Simulation summary

Within r²SCAN, substitutional Zn on the W site in amorphous W4N (averaged over the different sites) (remark: a learned potential made the glass) is found to have a net atomic charge of Zn from Bader analysis of -0.04 e, a Bader atomic volume of Zn of 12.7 Å3, a magnetic moment of Zn of 0 μ_B and a nearest-neighbor distance of Zn of 2.40 angstrom.

A surface Zn atom (bonded to 3 O, and to C of the adsorbate; level with the adsorbate-free surface's top heavy atom) beside the adsorbed product of the step AlMe3 → AlMe2* + Me* on bare (10-10) facet of hexagonal wurtzite ZnO (surface coverage 0.75 nm⁻²) was studied in r2SCAN on r2SCAN+rVV10 geometries (remark: the product may have lower forms), where its Q_Bader of Zn (ground state) equals 1.23 e and its Bader charge on core-ionised Zn, counting the hole's positive charge equals 1.80 e.